Calculated properties

formula, space group, case, method, remark, result
scandium(III) selenide (Sc₂Se₃), Fddd, +3% uniaxial strain along [001], MACE-MPA-0 (machine-learned potential), -, "energy relative to the unstrained cell 5.535 meV/atom; uniaxial stress, positive in tension 2.354 GPa"
AgGaS2, P3m1, +3% uniaxial strain along [11-20], DFT-PBEsol, -, "energy relative to the unstrained cell 3.052 meV/atom; uniaxial stress, positive in tension 1.758 GPa"
6H-ZnS, P63mc, -1% biaxial strain in the (10-10) plane, DFT-r2SCAN, -, "energy relative to the unstrained cell 1.917 meV/atom; mean in-plane stress, positive in tension -1.446 GPa"
Pt₂Al, Pnma, +1.2% biaxial strain in the (010) plane, EAM (force field), doubtful: it relaxed to a cell whose proportions differ from the given one's by over 8%, "energy relative to the unstrained cell 2.644 meV/atom; mean in-plane stress, positive in tension 2.267 GPa"
Ga₆NP₅, P3m1, -0.5% biaxial strain in the (0001) plane, PET-OMat-S (machine-learned potential), -, "energy relative to the unstrained cell 0.558 meV/atom; mean in-plane stress, positive in tension -0.931 GPa"
tungsten trioxide (WO₃), P4̄2₁m, -0.8% uniaxial strain along [001], DFT-PBEsol, -, "energy relative to the unstrained cell 0.448 meV/atom; uniaxial stress, positive in tension -1.041 GPa"
Ru₃AlCo₃, R3m, "-3.6% uniaxial strain along [0001], other dimensions held", DFT-r2SCAN, not the ground state; doubtful, "energy relative to the unstrained cell 22.43 meV/atom; uniaxial stress, positive in tension -15.39 GPa"
Co2Ga3, P-3m1, +2% uniaxial strain along [0001], SevenNet-0 (machine-learned potential), -, "energy relative to the unstrained cell 3.120 meV/atom; uniaxial stress, positive in tension 3.600 GPa"
In₂Al₄P₃Sb₃, P3m1, "-3% biaxial strain in the (0001) plane, other dimensions held", SG4, -, "energy relative to the unstrained cell 21.20 meV/atom; mean in-plane stress, positive in tension -4.665 GPa"
PaRu2In, Fm-3m, +0.8% biaxial strain in the (001) plane, DFT-PBEsol, -, "energy relative to the unstrained cell 0.990 meV/atom; mean in-plane stress, positive in tension 1.347 GPa"
rhombohedral graphite (carbon), R3̄m, "+2.4% uniaxial strain along [1-100], other dimensions held", rev-vdW-DF2, -, "energy relative to the unstrained cell 15.80 meV/atom; uniaxial stress, positive in tension 23.83 GPa"
Sc₆AsN₅, P31m, +1% biaxial strain in the (0001) plane, DFT-r2SCAN, -, "energy relative to the unstrained cell 1.161 meV/atom; mean in-plane stress, positive in tension 1.137 GPa"
ordered In₀.₄Ga₀.₆P, Imm2, +1.6% biaxial strain in the (100) plane, MACE-MPA-0 (machine-learned potential), -, "energy relative to the unstrained cell 5.317 meV/atom; mean in-plane stress, positive in tension 2.263 GPa"
hexagonal-diamond germanium, -, +4.5% biaxial strain in the (11-20) plane, DFT-r2SCAN, -, "energy relative to the unstrained cell 44.39 meV/atom; mean in-plane stress, positive in tension 6.589 GPa"
CaAuSb, P6₃mc, "+2.4% biaxial strain in the (10-10) plane, other dimensions held", r²SCAN-L, -, "energy relative to the unstrained cell 8.352 meV/atom; mean in-plane stress, positive in tension 2.345 GPa"
magnesium metasilicate post-perovskite, Cmcm, +2.4% uniaxial strain along [100], DFT-r2SCAN, -, "energy relative to the unstrained cell 8.182 meV/atom; uniaxial stress, positive in tension 13.65 GPa"
FeCo4In5, P4/mmm, -0.8% uniaxial strain along [110], SevenNet-l3i5 (machine-learned potential), -, "energy relative to the unstrained cell 0.211 meV/atom; uniaxial stress, positive in tension -0.528 GPa"
orthorhombic SiSe2, Ibam, +3% biaxial strain in the (001) plane, DFT (LDA), doubtful: it relaxed to a cell whose proportions differ from the given one's by over 8%, "energy relative to the unstrained cell 2.472 meV/atom; mean in-plane stress, positive in tension 0.685 GPa"
CdZnSSe, P63mc, +2% biaxial strain in the (10-10) plane, Stillinger-Weber (force field), -, "energy relative to the unstrained cell 7.867 meV/atom; mean in-plane stress, positive in tension 2.599 GPa"
ScTaS₄, P2/m, "+2.4% biaxial strain in the (100) plane, other dimensions held", rVV10, -, "energy relative to the unstrained cell 11.71 meV/atom; mean in-plane stress, positive in tension 3.482 GPa"
ordered Cd₀.₂Zn₀.₈Se₀.₈Te₀.₂, R3m, +2% biaxial strain in the (0001) plane, PET-OMat-S (machine-learned potential), -, "energy relative to the unstrained cell 5.392 meV/atom; mean in-plane stress, positive in tension 1.659 GPa"
In₃AlNAs₃, P3m1, +1.2% biaxial strain in the (0001) plane, TM, -, "energy relative to the unstrained cell 2.435 meV/atom; mean in-plane stress, positive in tension 1.460 GPa"
CuAl₈, I4/mmm, +2% biaxial strain in the (001) plane, DFT-HSE06, doubtful, energy relative to the unstrained cell 7.771 meV/atom
cobalt monoboride (CoB), I4₁/amd, -0.5% biaxial strain in the (001) plane, DFT-PBEsol, -, "energy relative to the unstrained cell 0.563 meV/atom; mean in-plane stress, positive in tension -2.563 GPa"